First-principles data

With RPBE, we obtain for diffusion of the pair of substitutional Mn and a vacancy on Si sites along the (110) twin boundary in MnP-type NiSi (remark: not checked against measurements) a segregation energy of the defect from the NiSi lattice interior (negative = trapped at the boundary) of -1.29 eV.